Calculated properties

Sc2FeAl3 (space group No. 166) | r2SCAN | ρλ product along the least favorable axis: 13.8 ×10⁻¹⁶ Ω m² | degree of transport spin polarisation: 24 %
Mg5InGa6 (space group No. 71) | r2SCAN | ρλ product along the least favorable axis: 10.6 ×10⁻¹⁶ Ω m²
Sr3Cu4Zn4 (space group C2/m) | r2SCAN | ρλ product along the least favorable axis: 17.6 ×10⁻¹⁶ Ω m²
Sr3Mg9Zn2 (space group No. 71) | r2SCAN | ρλ product along the least favorable axis: 21.9 ×10⁻¹⁶ Ω m²
HoRh2Si2 (space group No. 139) | r2SCAN | ρλ product along the least favorable axis: 19.0 ×10⁻¹⁶ Ω m²
La2IrGe3 (space group No. 25) | r2SCAN | ρλ product along the least favorable axis: 47.4 ×10⁻¹⁶ Ω m²
RhSn (space group No. 194) | r2SCAN | ρλ product along the least favorable axis: 23.6 ×10⁻¹⁶ Ω m²
ScMg5Pd2 (space group No. 71) | r2SCAN | ρλ product along the least favorable axis: 12.9 ×10⁻¹⁶ Ω m²
MnFeCo2Ga4 (space group C2/m) | r2SCAN | ρλ product along the least favorable axis: 37.9 ×10⁻¹⁶ Ω m²
Pd4Ag3Bi (space group No. 139) | r2SCAN | ρλ product along the least favorable axis: 21.0 ×10⁻¹⁶ Ω m²
Ce2NiO2Se2 (space group No. 115) | r2SCAN | ρλ product along the least favorable axis: 127 ×10⁻¹⁶ Ω m² | degree of transport spin polarisation: 18 %
In2Ga6Al (space group Cmmm) | r2SCAN | ρλ product along the least favorable axis: 11.4 ×10⁻¹⁶ Ω m²
Ac4NiRhBr2 (space group No. 10) | r²SCAN+rVV10 | ρλ product along the least favorable axis: 250 ×10⁻¹⁶ Ω m²
CoNi2PdAl4 (space group No. 166) | r2SCAN | ρλ product along the least favorable axis: 20.4 ×10⁻¹⁶ Ω m²
NbNi8RhAl2 (space group No. 123) | r2SCAN | ρλ product along the least favorable axis: 19.8 ×10⁻¹⁶ Ω m² | degree of transport spin polarisation: -4 %
NbMoIrPt (space group No. 47) | r2SCAN | ρλ product along the least favorable axis: 9.13 ×10⁻¹⁶ Ω m²